Computed values

At the r2SCAN level, La4Ag3Zn2 (P-3m1) shows a real part of the dielectric function at 633 nm of -9.4 and an imaginary part of the relative permittivity at 633 nm of 20.

At the r2SCAN level, Mg3Rh2PdIn3 (P-62m) shows a real part of the dielectric function at 633 nm of -2.7 and an imaginary part of the relative permittivity at 633 nm of 14.